Simulation summary

According to r2SCAN meta-GGA, phenacite-type Ge₃N₄ (biaxially strained by -1% in the (101̄0) plane) has a volume of 12 Å³ per atom.